Simulation summary

formula  case  theory  remark  result
slab model of the orthorhombic Pca21 ZrO2 (011) surface (free-standing, 4 cation layers)  polar axis c, with 1 × (OH⁻ added on the positive face and H⁺ added on the negative face) per 38 Å² cell  one-shot HSE06 on r²SCAN+rVV10 orbitals and geometries  this method missed its lab check; sensitive to the arrangement of H; the k-mesh can miss a band edge  ionisation energy I from bulk E_v at the surface with positive bound charge 7.91 eV; bulk-referenced ionization potential of the negatively polarized surface 6.86 eV
Pbcn HfO2 (011) slab in vacuum (8 cation layers)  indexed on a 4.9 × 5.7 × 5.2 Å cell, bare  HSE06 on r²SCAN+rVV10 geometries  this method missed its lab check; the k-mesh can miss a band edge  average bulk-referenced IP of the two surfaces 8.77 eV
M-phase (P21/c) Hf0.5Zr0.5O2 (-101) film with 16 layers of metal ions and vacuum on both sides  Hf and Zr in alternate planes, bare  one-shot HSE06 on r²SCAN+rVV10 orbitals and geometries  not checked against measurements; the k-mesh can miss a band edge  IP (average of both sides) 7.63 eV; electron affinity averaged over both surfaces 2.14 eV; computed E_g (counting any surface states) 5.49 eV